First-principles data

1. two-atom system of uncharged Au and Tl in free space, lowest-energy electronic solution found, vs. two non-interacting atoms: scalar-relativistic LDA (remark: not checked against measurements) E_int at R = 1 Å 386.7 eV, E_int at R = 1.1 Å 248.1 eV
2. gaseous AlH3(OMe2), name: (dimethyl ether)trihydridoaluminium: ωB97M-V//ωB97X-D3(BJ) (remark: not checked against measurements; the ion is at best metastable) VDE (fragmented anion, loosely held together) 1.05 eV
3. corundum-type Ga2O3, chlorine interstitial (Cl_i), μ_i = μ_i(pure element) for every species: DFT-HSE06 (remark: a lower state may be missing; the guest may have taken a host atom's site; not checked against measurements) formation energy E_f of the defect with charge -1 for a Fermi level at the top of the valence band 10.24 eV
4. the reaction CCN* → C2* + N* on Al/Sc-terminated Al3Sc(111): harmonic transition-state theory on RPBE//rev-vdW-DF2 (remark: the surface itself rearranges) log10 of the rate constant of the forward reaction in s⁻¹ at 200 °C 0.6, log10 of the rate constant of the forward reaction in s⁻¹ at 300 °C 2.8, log10 of the rate constant of the forward reaction in s⁻¹ at 400 °C 4.3, log10 of the reverse rate constant in s⁻¹ at 300 °C, per site at unit coverages 1.8
5. amorphous HfO2 surface with an OH density of 6.7 nm⁻², HfI4 adsorbed on a full inhibitor layer of butylphosphonic acid (bound by BuPO3H2 + OH* → PC4H10O3* + H2O; 3.3 per nm²), less one molecule per cell,, 1.19 nm² periodic slab model: transition-state theory on rev-vdW-DF2//r2SCAN+rVV10 (remark: not checked against measurements; one patch of a glass that a learned potential made; with estimated vibrations) molecular desorption activation energy from the local Arrhenius slope at 250 °C 1.26 eV, decadic logarithm of the molecular desorption rate constant in s⁻¹ at 150 °C 3.1, decadic logarithm of the molecular desorption rate constant in s⁻¹ at 250 °C 6.0, decadic logarithm of the molecular desorption rate constant in s⁻¹ at 350 °C 7.9
6. amorphous In-Ga-Zn oxide (In:Ga:Zn = 3:1:2), hydroxyl's O at interstitial H (charge +1): r2SCAN ΔSCF (remark: a learned potential made the glass; without the cell's charged background, about 0.2 eV higher per unit of positive charge; some sites aren't minima in HSE06; some sites include a lasting rearrangement of the glass) O 1s ⟨ΔE_b⟩ over 22 sites (zero at the mean O binding energy of the film without defects) 1.50 eV, XPS binding-energy shift of O 1s from the oxygen average in the defect-free film (lowest value among 22 sites) 0.76 eV, E_b(O 1s, highest of 22 sites) − E_b(O 1s, defect-free film mean) 2.06 eV, mean O 1s core-level binding-energy shift over the 3 sites bonded to 2 In (relative to the O mean in the defect-free film) 1.44 eV, average O 1s binding energy of the 7 sites bonded to 2 In and 1 Zn minus the average for O in the defect-free film 1.51 eV, mean O 1s core-level binding-energy shift over the 5 sites bonded to 3 In (relative to the O mean in the defect-free film) 1.56 eV
7. a-InGaZnO4 (cooling rate 270 K/ps), Zn atom (bonded to 3 O and 1 H; to 4 O without the defect; 1.76 Å from the defect) at an O vacancy holding one H (charge -1; as H on metal; the missing O was bonded to 1 In, 1 Ga and 2 Zn; nearest metals Ga at 1.9 Å, Zn at 2.1 Å, In at 2.3 Å, Ga at 2.4 Å and Zn at 2.5 Å): DFT-r2SCAN (remark: not checked against measurements; a learned potential made the glass; metals trap two of the electrons, and in HSE06 such forms are almost never as stable as charge +1; without the cell's charged background, about 0.2 eV higher per unit of positive charge; with the core hole its sign may differ) initial-state chemical shift of the Zn 1s binding energy from its mean in the defect-free film 0.66 eV, initial-state ΔBE(Zn 1s) vs. the same atom without the defect 0.76 eV
8. Si(100)-(2×1), with one H on each dimer atom, etch step (*Si)2(*SiH)SnF + HF(g) → (*Si)(*SiH)SnF2 + *SiH (HF breaking the Sn-Si back bond; Sn in place of the reacting Si atom), 1.18 nm² cell: r2SCAN+rVV10 Sn-F distance at the transition state (a bond that the reaction forms) 2.15 Å, Si-H distance at the transition state (a bond that the reaction forms) 1.79 Å, fluorine–hydrogen separation in the transition state for the bond that breaks 1.20 angstrom, tin–silicon separation in the transition state for the bond that breaks 3.00 angstrom, lower bound on the wavenumber of the unstable (imaginary) mode at the TS 908 cm-1
9. amorphous SiO2 with one OH group per six Si atoms (Si36O75H6 model), one HF molecule, bottleneck geometry for a single cell: centre to nearest atom of the empty glass 2.08 Å, ring composition 13 Si and 13 O, shortest guest–glass separation H···O 1.59 Å: rev-vdW-DF2 on r2SCAN+rVV10 geometries (remark: not checked against measurements; the glass is a bond-switching model) E_a for permeation (highest transition state on the easiest route through the glass vs. the free gas) 0.15 eV, diffusion activation energy E_D (maximum along the most favourable pathway through the glass, measured from the most stable site) 0.71 eV
10. wurtzite GaN with 8.33% Gd on the cation sublattice, (0001)-oriented film at 0% biaxial strain, single Ga44Gd4N48 special quasirandom structure: DFT-r2SCAN (remark: not checked against measurements) stiffened longitudinal acoustic velocity along c 7.33 km/s
11. NH2* + O* -> NH* + OH* on Al/Rh-terminated RhAl (110): harmonic transition-state theory on rev-vdW-DF2 (remark: this method missed its lab check on barriers) log10 of the forward rate coefficient in s⁻¹ per surface site at 200 °C, for unit coverages of the reactants 2.1, log10 of the forward rate coefficient in s⁻¹ per surface site at 300 °C, for unit coverages of the reactants 3.9, log10 of the forward rate coefficient in s⁻¹ per surface site at 400 °C, for unit coverages of the reactants 5.3, log10 of the reverse rate constant in s⁻¹ at 300 °C, per site at unit coverages 4.4
12. a-La2O3, reaction La-O + HF → La-F + H-O of one molecule with one La-O bond, FS of the reaction at a single 2.36 Å bond chosen for low E_TS, 6 O around the attacked La and 3 La around the leaving O, its other bonds at 106° and 106° to this one: r2SCAN+rVV10 (remark: a learned potential made the glass; other bonds change too; the molecule falls apart with no barrier; the attacked bond doesn't fully break) Bader effective charge of the La being attacked 2.07 e, net Bader charge on the departing O -1.39 e, net atomic charge of the molecule's F from Bader analysis -0.84 e, Bader effective charge of the H atom that undergoes transfer 0.62 e
13. amorphous SiO2 surface with an OH density of 4.1 nm⁻², reaction [C4H10O3P]* + Mo(cht)(CO)3 → [C4H10O3P]Mo(cht)(CO)2* + CO (Mo(cht)(CO)3 = tricarbonyl(cycloheptatriene)molybdenum) at a full inhibitor layer of butylphosphonic acid (bound by BuPO3H2 + OH* → PC4H10O3* + H2O; 3.4 per nm²), less one molecule per cell,, 1.45 nm² periodic slab model: ωB97M-V//r2SCAN+rVV10 (remark: not checked against measurements; one patch of a glass that a learned potential made; the separated products may be too high; the slab has a lower form) energy of the separated products relative to the separated reactants 0.11 eV
14. In-Ga-O in the amorphous phase (In:Ga at. ratio 1:2), O atom (bonded to 1 In and 3 Ga at 1.96 to 2.24 Å), defect-free, melt-quenched sample 1: HSE06 on r2SCAN geometries (remark: such values missed their lab check; a learned potential made the glass) oxygen-17 quadrupolar coupling C_Q 3.77 MHz
15. gas-phase silylation Ru(EtCp)(dmpd) + SiH4 → Ru(EtCp)(SiH3) + Hdmpd, Hdmpd: 2,4-dimethyl-1,3-pentadiene, dmpd: 2,4-dimethylpentadienyl: ωB97M-V//ωB97X-D3(BJ) (remark: not checked against measurements; the saddle lies below the separated products) 298 K activation enthalpy for the singlet channel measured from the separated-reactant asymptote 28.7 kJ/mol
16. gas-phase reaction Y(dmap)3 → Y(dmap)2 + dmap, dmap: 1-dimethylamino-2-propoxo: PBE0-D3(BJ) Y-O bond length to the leaving ligand in the reactant 2.124 angstrom, Y-N bond length to the leaving ligand in the reactant 2.670 angstrom, total Wiberg-Mayer bond order to the dissociating ligand 0.90, Bader charge of the leaving ligand in the reactant -0.75 e, electronic dissociation energy to unrelaxed fragments 558 kJ/mol